DFT results

According to DFT-PBEsol, cubic CoNi₃Al₈ [Pm3̄m] (remark: doubtful) has a ΔE_mix vs. Fm3̄m CoAl₂ and Fm3̄m NiAl₂ of -2.489 meV atom⁻¹.